First-principles data

HSE06+SOC run on InAs1−xSbx (x = 0.5)/InxAl1−xSb (x = 0.5625) interface, pseudomorphic on In0.375Al0.625Sb(001) finished: band offset CBM(In0.5625Al0.4375Sb) − CBM(InAs0.5Sb0.5) = 0.927 eV, band offset VBM(InAs0.5Sb0.5) − VBM(In0.5625Al0.4375Sb) = -0.087 eV, calculated band gap Eg of InAs0.5Sb0.5 = 0.068 eV, calculated band gap Eg of In0.5625Al0.4375Sb = 0.908 eV
r²SCAN+rVV10 with HSE06 band edges run on rhenium(0001) on a silicon nitride (0001) (β-silicon nitride type) substrate finished: ΦBn = 3.94 eV
r2SCAN meta-GGA run on VRh3 on AlGaN2(000-1) finished: specific interfacial energy = 1.92 J/m^2
HSE06 hybrid DFT run on interstitial O at the NiGe(010)/Ge(001) interface, 1.55 × 10¹⁴ atoms per square centimeter (remark: another sort of site lies lower; an idealized interface; the same calculation in r2SCAN failed its lab check) finished: energy of segregation from the germanium interior to the interface = -0.40 eV, energy to transfer the dopant from the NiGe interior to the interface = -1.91 eV, energy to move the dopant from the germanium interior to the NiGe interior = 1.51 eV
r²SCAN+rVV10 run on Tl(0001) on Ti-ended Ti5Si3(10−11) (Mn5Si3 structure) finished: ideal work of separation = 1.79 J/m^2, effective work of adhesion min(W_sep, 2γ_metal) = 0.94 J/m^2, contact angle = 0 degrees, interface spacing = 1.81 Å
r²SCAN+rVV10 run on zirconium nitride (100) [Fm-3m] grown on sodium iodide (100) [Fm-3m] (remark: this method failed a lab check: work of separation) finished: ideal work of separation = 0.38 J/m^2
r²SCAN+rVV10 with dielectric-dependent hybrid r²SCAN band edges run on silver gallium sulfide (101) [I-42d] on copper indium sulfide (101) [I-42d] (remark: not checked against measurements) finished: band offset VBM(AgGaS2) − VBM(CuInS2) = -0.84 eV, band offset CBM(AgGaS2) − CBM(CuInS2) = 0.66 eV
r²SCAN+rVV10 with HSE06 band edges run on P63/mmc Ti(10-10) on P2/c GdTaO4(010) (remark: this method failed a lab check: a barrier's change between two metals on one substrate; 4f levels left out) finished: ΦBn = 1.33 eV, ΦBp = 4.27 eV
r²SCAN with HSE06 band edges run on tantalum carbide/germanium(100) contact (remark: this method failed its lab check) finished: ΦBn = 0.68 eV, ΦBp = -0.03 eV
a dielectric-dependent hybrid+SOC run on LaAlxSc1−xO3 (x = 0.25)/SrxPb1−xHfO3 (x = 0.5) interface, pseudomorphic on Sr0.5Pb0.5HfO3(001) (remark: this method failed a lab check: barrier for electrons) finished: band offset CBM(Sr0.5Pb0.5HfO3) − CBM(LaAl0.25Sc0.75O3) = -1.194 eV
r2SCAN meta-GGA run on IrRh on an a-Al2O3 substrate (remark: a learned potential made the glass; this method failed a lab check: effective work function on HfO₂) finished: effective work function (EWF) = 4.899 eV
r²SCAN+rVV10 with HSE06 band edges run on Fm-3m ThP(100) on I-42d ZnGeAs2(100) (remark: this method failed a lab check: a barrier's change between two metals on one substrate) finished: ΦBn = 0.35 eV, ΦBp = 0.67 eV
r²SCAN+rVV10 run on F-43m BN(110) on P2/c InTaO4(110) finished: ideal work of separation = 1.99 J/m^2, smallest cross-interface atomic separation = 1.50 Å, interface dipole barrier = 0.98 eV
r²SCAN+rVV10 run on tungsten(110) on a N-ended antiperovskite-structured Ti3AlN(111) substrate finished: ideal work of separation = 4.86 J/m^2, effective work of adhesion min(W_sep, 2γ_metal) = 4.86 J/m^2, contact angle = 76 degrees, interface spacing = 1.25 Å
r²SCAN+rVV10 run on HZO(110) [P-1] [baddeleyite (110)] grown on CaGe2O5(10-1) [P-1] finished: ideal work of separation = 1.75 J/m^2, smallest cross-interface atomic separation = 1.75 Å, interface dipole barrier = -2.47 eV
HSE06+SOC run on In0.1875Al0.0625Ga0.75N/gallium nitride interface, pseudomorphic on GaN(0001) finished: band offset CBM(GaN) − CBM(In0.1875Al0.0625Ga0.75N) = 0.417 eV, calculated band gap Eg of In0.1875Al0.0625Ga0.75N = 2.653 eV, calculated band gap Eg of GaN = 3.223 eV
HSE06+SOC run on InP/In0.5625Ga0.4375As0.875P0.125 on InP(001) finished: band offset CBM(In0.5625Ga0.4375As0.875P0.125) − CBM(InP) = -0.271 eV, band offset VBM(InP) − VBM(In0.5625Ga0.4375As0.875P0.125) = -0.406 eV, calculated band gap Eg of InP = 1.384 eV, calculated band gap Eg of In0.5625Ga0.4375As0.875P0.125 = 0.707 eV
r²SCAN with hybrid band edges run on a-Tm0.8Si0.2O1.37N0.15/4H-SiC heterojunction (remark: a learned potential made the glass; this method failed a lab check: barrier for electrons; 4f levels left out) finished: band offset CBM(Tm0.8Si0.2O1.37N0.15) − CBM(4H-SiC) = 0.434 eV
r²SCAN+rVV10 run on molybdenum(110) on a rhombohedral oxyfluoride-structured yttrium oxyfluoride (0001) substrate finished: interface spacing = 2.37 Å
r²SCAN with HSE06 band edges run on TaRu on InAlAs2(001) (remark: this method failed its lab check) finished: ΦBn = 0.74 eV, ΦBp = 0.62 eV
r²SCAN+rVV10 run on P6/mmm MgB2(0001) on R-3 In6WO12(0001) finished: smallest cross-interface atomic separation = 1.96 Å, interface dipole barrier = -0.17 eV
r²SCAN+rVV10 run on rubidium fluoride (100) [Fm-3m] grown on BST50(110) [I4mm] [perovskite (100)] finished: ideal work of separation = 1.71 J/m^2, smallest cross-interface atomic separation = 2.07 Å, interface dipole barrier = -2.65 eV
r²SCAN with hybrid band edges run on a-Lu0.6Ga0.4O1.5/4H-SiC heterojunction (remark: a learned potential made the glass) finished: band offset VBM(4H-SiC) − VBM(Lu0.6Ga0.4O1.5) = 2.209 eV
r²SCAN+rVV10 run on F-43m TiPtGe(110) on R-3m RbErO2(10-14) finished: ideal work of separation = 1.30 J/m^2, smallest cross-interface atomic separation = 1.87 Å, interface dipole barrier = 3.29 eV
r²SCAN+rVV10 run on SrMg(110) [Pm-3m] grown on InGaN2(100) [Pmc21] [wurtzite (11-20)] finished: smallest cross-interface atomic separation = 2.06 Å, interface dipole barrier = -1.27 eV
r²SCAN+rVV10 with HSE06 band edges run on silica(01-11) [P3221] on AlInP2(100) [P-4m2] [zincblende (110)] finished: band offset VBM(SiO2) − VBM(AlInP2) = -3.16 eV, band offset CBM(SiO2) − CBM(AlInP2) = 2.52 eV
r²SCAN+rVV10 with HSE06 band edges run on platinum disulfide/WSSe van der Waals heterostructure (remark: this method failed a lab check: barrier for holes) finished: band offset VBM(WSSe) − VBM(PtS2) = 1.594 eV
r²SCAN+rVV10 with HSE06 band edges run on lanthanum copper oxysulfide (102) [P4/nmm] on Bi2In4S9(001) [P21/m] finished: band offset VBM(LaCuOS) − VBM(Bi2In4S9) = 0.84 eV, band offset CBM(LaCuOS) − CBM(Bi2In4S9) = 1.39 eV
r²SCAN+rVV10 with HSE06 band edges run on zirconium disilicide (010) [Cmcm] on top of lanthanum hafnate (110) [Fd-3m] (remark: this method failed a lab check: a barrier's change between two metals on one substrate) finished: ΦBn = 2.10 eV, ΦBp = 3.81 eV
r²SCAN+rVV10 with HSE06 band edges run on titanium monosilicide (001) [Pnma] on top of Zr2N2S(10-10) [P63/mmc] (remark: this method failed a lab check: a barrier's change between two metals on one substrate) finished: ΦBn = 0.02 eV, ΦBp = 1.41 eV
r²SCAN+rVV10 with HSE06 band edges run on ML platinum diselenide supported on AuIn2(111) (remark: this method failed a lab check: a barrier's change between two contacts, against spectra) finished: ΦBn = 0.788 eV, ΦBp = 0.953 eV
r²SCAN+rVV10 with HSE06 band edges run on iridium(100) [Fm-3m] on top of aluminum antimonide (100) [F-43m] (remark: this method failed a lab check: a barrier's change between two metals on one substrate) finished: ΦBn = 1.36 eV, ΦBp = 0.19 eV